DFT results

## cubic CoSi₂ (Fm-3m), H hopping between interstitial positions, no tunneling
PBEsol + harmonic transition-state theory on rescaled r2SCAN geometries and vibrations results
remark: not checked against measurements
log10 of the diffusivity in m²/s (100 °C): -10.4
log10 of the diffusivity in m²/s (400 °C): -8.8
log10 of the diffusivity in m²/s (800 °C): -8.1
activation energy of diffusion (Arrhenius slope at 400 °C): 0.26 eV
log10 of the diffusion prefactor D0 in m²/s (400 °C): -6.9

## tetragonal Al₃Nb (I4/mmm), S hopping between interstitial positions, in the fastest direction, nearly isotropic
PBEsol + harmonic transition-state theory on rescaled r2SCAN geometries and vibrations results
remark: not checked against measurements; most of the impurity would be trapped at vacancies, so a measured diffusivity would be lower; reaching this path from the most stable site may cost more
log10 of the diffusivity in m²/s (100 °C): -21.1
log10 of the diffusivity in m²/s (400 °C): -14.3
log10 of the diffusivity in m²/s (800 °C): -11.0
activation energy of diffusion (Arrhenius slope at 400 °C): 1.15 eV
log10 of the diffusion prefactor D0 in m²/s (400 °C): -5.7

## hexagonal VSi₂ (P6₂22), Br hopping between interstitial positions, at rest Br takes a site of Si and pushes that atom out, in the slowest direction, along [001]
r2SCAN + harmonic transition-state theory results
remark: not checked against measurements; the lowest interstitial has a host atom off its site, which may take a high barrier to reach; in the undisturbed crystal it would dissolve less, bind to vacancies much more strongly and perhaps move faster; the small cell strains the saddle, raising its energy; most of the impurity would be trapped at vacancies, so a measured diffusivity would be lower
log10 of the diffusivity in m²/s (100 °C): -32.9
log10 of the diffusivity in m²/s (400 °C): -21.7
log10 of the diffusivity in m²/s (800 °C): -16.5
activation energy of diffusion (Arrhenius slope at 400 °C): 1.86 eV
log10 of the diffusion prefactor D0 in m²/s (400 °C): -7.8

## orthorhombic Ni₂Si (Pnma), Br hopping between interstitial positions, at rest Br takes a site of Si and pushes that atom out, in the slowest direction, along [010]
RPBE + harmonic transition-state theory on rescaled r2SCAN geometries and vibrations results
remark: not checked against measurements; the whole cell distorts with the interstitial, so it may depend much on the cell's size; the small cell strains the interstitial, raising its energy; the small cell strains the saddle, raising its energy; the whole cell distorts at a saddle, so it may depend much on the cell's size; one saddle of the network is mostly a move of host atoms, with an assumed prefactor; an unconverged hop may be higher; a lower path may have been missed; most of the impurity would be trapped at vacancies, so a measured diffusivity would be lower
log10 of the diffusivity in m²/s (100 °C): -18.0
log10 of the diffusivity in m²/s (400 °C): -13.3
log10 of the diffusivity in m²/s (800 °C): -11.2
activation energy of diffusion (Arrhenius slope at 400 °C): 0.78 eV
log10 of the diffusion prefactor D0 in m²/s (400 °C): -7.4